## Hf3VO8 in C2/m
SevenNet-l3i5 (machine-learned potential) results
modulus of rigidity (Hill average): 86.09 GPa
Young's modulus (Voigt–Reuss–Hill average): 227.4 GPa
maximum zone-centre phonon frequency ω_max of the modelled cell: 770.0 1/cm
ν (Hill average): 0.321
longitudinal sound velocity v_l (polycrystalline): 6.324 km/s
shear sound speed (polycrystalline): 3.248 km/s

## MgPb2SSe2 in P-3m1, neutral H interstitial, 24-atom cell, from the pure elements
PET-OMAD-S (machine-learned potential) results
E_form: 1.06 eV

## WMoSe3Te in P3m1, no. 156, point defect H(i)[0], 24-atom cell
PBE+D3(BJ) results
theoretical maximum bandgap in the neighbourhood of the Fermi energy: 0.443 eV
theoretical E_gap (HOMO-LUMO): 0.000 eV

## Nb2Mo3 in C2/m, (100) surface, 19.6 Å film
PBEsol results
remark: doubtful: it includes the strain energy of another functional's geometry
γ_surf: 3.30 J m-2